Calculated properties

r²SCAN run on MgPd4In3 (No. 139), neutral V_Mg, 32-atom host supercell finished: DOS near EF (about ±0.4 eV) = 0.357 states/eV per atom
DFT-LDA run on Ge2STe (No. 9), neutral Te_i, 32-atom host supercell finished: calculated electronic gap between occupied and empty levels = 0.130 eV
GGA-PBEsol run on Sc3RuCoAl2Ga2 (Pm) finished: DOS near EF (about ±0.4 eV) = 0.564 states/eV per atom, excess enthalpy over a mechanical mixture of P-6 Sc3RuCoGa4 and P-6 Sc3RuCoAl4 = -25.62 meV atom⁻¹
GGA-PBEsol run on HfNbMnCo (110) (No. 216), d_slab = 6.5 Å finished: surface formation energy = 2.45 J m⁻²